The recoil ejection of W from the surface of H-modified W(110) (3.5 H nm⁻² added to the bare surface) (W kicked along the outward surface normal with 11.21 eV, bonded by 10 W-W and 1 W-H bonds, 1.06 Å beneath the topmost atom, 0.85 nm² supercell, T = 0 K, single trajectory) was studied in r2SCAN molecular dynamics, where its local magnetic moment in the atomic spheres of the W at 162.07 fs equals 4.37 Bohr magnetons, its local magnetic moment in the atomic spheres of the W at 209.6 fs equals 4.49 Bohr magnetons and its local magnetic moment in the atomic spheres of the W at 264.87 fs equals 4.53 Bohr magnetons.